DFT results

## VTi<sub>4</sub>Si<sub>3</sub> (I4/mcm)
r²SCAN+rVV10 results
K<sub>0</sub>: 165 GPa

## RuNb<sub>2</sub>B<sub>2</sub> (P4/mnc), N interstitial (N<sub>i</sub>)
revTPSS results
N–host binding energy for a single guest atom: 0.31 eV
change in cell volume induced by one extra nitrogen atom: 6.0 Å³
change in the cell's net magnetic moment due to a single nitrogen interstitial: 0.00 Bohr magnetons